harmonic transition-state theory on optB88-vdW//rev-vdW-DF2 gives *CHCO → *CHC + *O over Ru(10-15) (remark: the same calculation in rev-vdW-DF2 missed its lab check on barriers) a log10 of the forward rate coefficient in s⁻¹ at 200 °C of 5.8, a log10 of the forward rate coefficient in s⁻¹ at 300 °C of 7.0, a log10 of the forward rate coefficient in s⁻¹ at 400 °C of 7.9 and a log10 of the reverse rate coefficient in s⁻¹ per surface site at 300 °C, for unit coverages of the reacting species of -4.1.

harmonic transition-state theory on r²SCAN+rVV10//rev-vdW-DF2 predicts that the reaction Mo((CH3)3CN)2(N(CH3)2)2* → Mo(CH3C(CH2)(CH3)N)((CH3)3CN)(N(CH3)2)2* + H* on Mo(111) (remark: the same calculation in rev-vdW-DF2 missed its lab check on barriers) has a log10 of the forward rate coefficient in s⁻¹ at 200 °C of 8.2, a log10 of the forward rate coefficient in s⁻¹ at 300 °C of 9.0, a log10 of the forward rate coefficient in s⁻¹ at 400 °C of 9.6, a log10 of the reverse rate coefficient in s⁻¹ per surface site at 300 °C, for unit coverages of the reacting species of 4.6 and a log10 of the reactive sticking probability at 300 °C of 0.0.